Calculated properties

[rev-vdW-DF2] H-terminated Si(100)-(2×1) (one H per dimer atom), band of the bend of SiH bonded to three Si (4 modes per cell) at the reacting site after the step Si-H* + RuCp2 → Si-Ru(C5H5)* + CpH, 1.2 nm² cell (remark: the product may have lower forms): harmonic wavenumber (intensity-weighted mean) = 604 cm-1